Calculated properties

With DFT (r2SCAN), we obtain for Ca3Sc4O8 (space group P4332, cubic) a contrast of the reflectance between polarisations at 633 nm of 0 points, a mean ε2 of the transitions between bands from 800 to 2500 nm of 2.5, a mean absorption of a small sphere in water from 700 to 1350 nm of 44.2 μm² per μm³ and a mean absorption of a small sphere in water from 400 to 700 nm of 5.3 μm² per μm³. With r2SCAN+rVV10, we obtain for selenium monosulfide (SeS) (space group P4/nmm, tetragonal) a contrast of the reflectance between polarisations at 633 nm of 62 points. Calculations on CuC5O2N2H3Br (space group Pmc21, orthorhombic) with DFT (r2SCAN) yield a contrast of the reflectance between polarisations at 633 nm of 3 points. With DFT (r2SCAN), we obtain for InGa2SnO6 (space group Pnnm) a contrast of the reflectance between polarisations at 633 nm of 22 points, a mean ε2 of the transitions between bands from 800 to 2500 nm of 6.4, a mean absorption of a small sphere in water from 700 to 1350 nm of 22.3 μm² per μm³ and a mean absorption of a small sphere in water from 400 to 700 nm of 9.1 μm² per μm³. Calculations on SrY5P2S4 (space group P-3m1, trigonal) (wavelength: 633, thickness: 10) with DFT (PBEsol) yield a contrast of the reflectance between polarisations at 633 nm of 4 points, a mean absorption of a small sphere in water from 400 to 700 nm of 10.6 μm² per μm³, a mean absorption of a small sphere in water from 700 to 1350 nm of 29.3 μm² per μm³ and a mean ε2 of the transitions between bands from 800 to 2500 nm of 13.3. With DFT (r2SCAN), we obtain for LiHf3N4 (space group I4/mmm) a contrast of the reflectance between polarisations at 633 nm of 13 points, a mean ε2 of the transitions between bands from 800 to 2500 nm of 4.7, a mean absorption of a small sphere in water from 700 to 1350 nm of 29.6 μm² per μm³ and a mean absorption of a small sphere in water from 400 to 700 nm of 9.0 μm² per μm³. Calculations on Li3Hg (space group Pm-3m, cubic) with DFT (r2SCAN) yield a contrast of the reflectance between polarisations at 633 nm of 0 points. Calculations on CaNdO2 (space group I41/amd, tetragonal) with DFT (r2SCAN) yield a contrast of the reflectance between polarisations at 633 nm of 19 points, a mean ε2 of the transitions between bands from 800 to 2500 nm of 1.2, a mean absorption of a small sphere in water from 700 to 1350 nm of 10.8 μm² per μm³ and a mean absorption of a small sphere in water from 400 to 700 nm of 62.2 μm² per μm³. Calculations on NaW3O8 (space group Amm2, orthorhombic) with DFT (r2SCAN) yield a contrast of the reflectance between polarisations at 633 nm of 19 points, a mean ε2 of the transitions between bands from 800 to 2500 nm of 7.1, a mean absorption of a small sphere in water from 700 to 1350 nm of 5.5 μm² per μm³ and a mean absorption of a small sphere in water from 400 to 700 nm of 50.9 μm² per μm³. Calculations on Ga7Hf8N8S2Cl4 (space group P-3) (wavelength: 633, thickness: 10) with r2SCAN+rVV10 yield a contrast of the reflectance between polarisations at 633 nm of 61 points. With DFT (r2SCAN), we obtain for Lu3AsSeS (space group Imm2, orthorhombic) (wavelength: 633, thickness: 10) a contrast of the reflectance between polarisations at 633 nm of 7 points and a redness a* less yellowness b* of 37. Calculations on Ca2InTeO6 (space group P21/c, monoclinic) with DFT (r2SCAN) yield a contrast of the reflectance between polarisations at 633 nm of 10 points, a mean ε2 of the transitions between bands from 800 to 2500 nm of 0.0, a mean absorption of a small sphere in water from 700 to 1350 nm of 7.1 μm² per μm³ and a mean absorption of a small sphere in water from 400 to 700 nm of 6.8 μm² per μm³. With DFT (r2SCAN), we obtain for LiMgO (space group P-3m1) a contrast of the reflectance between polarisations at 633 nm of 61 points and a redness a* less yellowness b* of -17. Calculations on KBa3Ca12Nb16O48 (space group Fm-3, cubic) (wavelength: 633, thickness: 10) with DFT (r2SCAN) yield a contrast of the reflectance between polarisations at 633 nm of 0 points and a redness a* less yellowness b* of 43. With DFT (r2SCAN), we obtain for Lu2Sc3O7 (space group C2/m, monoclinic) a contrast of the reflectance between polarisations at 633 nm of 29 points, a mean ε2 of the transitions between bands from 800 to 2500 nm of 2.5, a mean absorption of a small sphere in water from 700 to 1350 nm of 18.5 μm² per μm³ and a mean absorption of a small sphere in water from 400 to 700 nm of 7.1 μm² per μm³. Calculations on LuMgHf2N4 (space group I-4m2, tetragonal) with DFT (r2SCAN) yield a contrast of the reflectance between polarisations at 633 nm of 5 points, a mean ε2 of the transitions between bands from 800 to 2500 nm of 2.5, a mean absorption of a small sphere in water from 700 to 1350 nm of 33.2 μm² per μm³ and a mean absorption of a small sphere in water from 400 to 700 nm of 5.6 μm² per μm³.